Q: What does optB88-vdW//rev-vdW-DF2 give for the dissociation of adsorbed HCOOH into adsorbed COOH and H on Mo(321) with 1.2 preadsorbed ethylbenzene molecules per nm² (1.67 nm² cell, PhEt: ethylbenzene) (remark: the same calculation in rev-vdW-DF2 missed its lab check on clean surfaces' barriers; the clean surface's cell may differ in width)?
A: The change in transition-state energy from the clean surface, with both energies relative to the gas is -0.04 eV.

Task: estimate the r2SCAN result for layered hexagonal AlN alloyed with Zn and Ti (16.7% and 16.7% of the cation sublattice, respectively), flat layers imposed (clamped to the wurtzite phase's (0001) plane at +2% biaxial strain, one quasi-random Al32Zn8Ti8N48 cell) (remark: not checked against measurements).
Answer: energy referenced to the wurtzite film 208.1 meV per formula unit